Q: What does transition-state theory on HSE06-D3(BJ)//r²SCAN+rVV10 give for methylsilane adsorbed on methylated a-SiO2 slab modeling SiOCH, bearing 2.8 Si-CH3 groups and 1.4 OH groups per nm² (surface cell area 1.45 nm², p = 10 Pa) (remark: not checked against measurements; one patch of a glass that a learned potential made; the slab may have a lower form)?
A: The log₁₀ of the equilibrium fractional surface coverage of the undissociated molecule at 250 °C, reactions excluded is -6.5.

Task: estimate the transition-state theory on HSE06-D3(BJ)//r²SCAN+rVV10 result for dicarbonyl(cyclopentadienyl)(ethyl)ruthenium adsorbed on β-Si3N4(0001) with 6.0 OH/nm² and 6.0 NH/nm² (surface cell area 1.50 nm², p = 10 Pa) (remark: not checked against measurements; the slab has a lower form).
Answer: log₁₀ of the equilibrium fractional surface coverage of the undissociated molecule at 250 °C, reactions excluded -7.6